Calculated properties

Task: estimate the r2SCAN with HSE06 band edges result for a N atom occupying an O lattice site in double perovskite Ca<sub>2</sub>MgWO<sub>6</sub> (4e site (0.26, 0.72, 0.45)) (remark: further charges may be stable).
Answer: emission width at 300 K (electron capture at charge 0) 0.75 eV

Q: What does hybrid DFT (HSE06) give for a Na atom occupying a Si lattice site in 3C-SiC (remark: further charges may be stable)?
A: The emission width at 300 K (hole capture at charge -1) is 0.40 eV.

Q: What does r2SCAN+rVV10 with HSE06 band edges give for S vacancy in Bi2TeS2 [R3m] (site 3a at 0 0 0.83) (remark: further charges may be stable)?
A: The emission width at 300 K (hole capture at charge 0) is 0.34 eV.

Task: estimate the r2SCAN+rVV10 with HSE06 band edges result for a Pm atom occupying a Bi lattice site in orthorhombic Bi<sub>3</sub>GaS<sub>6</sub> [Cmc2<sub>1</sub>] (crystallographic site 8b, atomic coordinates (0.19, 0.4, 0.07)) (remark: further charges may be stable; Its formation energy is below zero at every Fermi level, so either the crystal takes up this defect in bulk, or a competing phase that would limit it isn't listed).
Answer: emission width at 300 K (electron capture at charge +3) 0.37 eV

Task: estimate the r2SCAN with HSE06 band edges result for a W atom occupying a Mo lattice site in hexagonal MoO<sub>3</sub> [P6<sub>3</sub>/m] (remark: further charges may be stable).
Answer: emission width at 300 K (electron capture at charge +1) 0.68 eV

Q: What does r2SCAN with HSE06 band edges give for a N atom occupying an O lattice site in cubic SrCa<sub>3</sub>O<sub>4</sub> [Pm-3m] (crystallographic site 1b, atomic coordinates (0.5, 0.5, 0.5))?
A: The emission width at 300 K (electron capture at charge 0) is 0.58 eV.

Q: What does r2SCAN with HSE06 band edges give for a Tm atom occupying a Cu lattice site in wurtzite-stannite Cu<sub>2</sub>ZnSiS<sub>4</sub>?
A: The emission width at 300 K (hole capture at charge 0) is 0.47 eV.

Q: What does r2SCAN with HSE06 band edges give for an Al atom occupying a Ga lattice site in rhombohedral Ga<sub>3</sub>O<sub>3</sub>(PO<sub>4</sub>) [R3m]?
A: The emission width at 300 K (electron capture at charge +1) is 0.78 eV.

Q: What does r2SCAN with HSE06 band edges give for the Al_Sn defect in BaSnF6 [#148] (remark: further charges may be stable)?
A: The emission width at 300 K (electron capture at charge 0) is 1.02 eV.

Task: estimate the r2SCAN with HSE06 band edges result for a missing Ca atom in two-layer pseudowollastonite (CaSiO<sub>3</sub>) (on the 4c site with fractional coordinates (0.25, 0.25, 0)) (remark: further charges may be stable).
Answer: emission width at 300 K (electron capture at charge -1) 0.86 eV

Task: estimate the r2SCAN with HSE06 band edges result for the O self-interstitial in rutile SnO<sub>2</sub>.
Answer: emission width at 300 K (electron capture at charge +1) 0.57 eV

Task: estimate the r2SCAN+rVV10 with HSE06 band edges result for the Cl self-interstitial in triclinic TaI<sub>2</sub>Cl<sub>3</sub> [P-1].
Answer: emission width at 300 K (hole capture at charge -1) 0.31 eV

Task: estimate the r2SCAN+rVV10 with HSE06 band edges result for a missing Cd atom in rhombohedral CdAlSbTe [R3m] (remark: further charges may be stable).
Answer: emission width at 300 K (electron capture at charge -1) 0.36 eV

Q: What does r2SCAN with HSE06 band edges give for an In antisite on the Si site in monoclinic In<sub>2</sub>Si<sub>2</sub>O<sub>7</sub> [C2/m]?
A: The emission width at 300 K (electron capture at charge 0) is 0.71 eV.

Task: estimate the r2SCAN with HSE06 band edges result for a Nb atom occupying a Hf lattice site in monoclinic Mg<sub>2</sub>HfO<sub>4</sub> [C2/m].
Answer: emission width at 300 K (hole capture at charge 0) 0.75 eV

Q: What does r2SCAN with HSE06 band edges give for Al on Zr's site in SrZrF6 [Cmme] (remark: further charges may be stable)?
A: The emission width at 300 K (electron capture at charge 0) is 0.99 eV.